DFT results

Co2Ni3 (I4/mmm), (001) surface, 17.5 Å film
functional: DFT-PBEsol
magnetic moment: 1.06 μB per atom

Y2Co2Ga (Cmmm), (100) surface plane, slab thickness = 5.6 Å
functional: DFT-r2SCAN
magnetic moment: 0.45 μB per atom

Cs4CrSe3S (Cm)
functional: DFT-r2SCAN
magnetic moment: 0.22 μB per atom

VOF2 (Imm2), nanosheet, 3L
functional: DFT-r2SCAN
magnetic moment: 0.25 μB per atom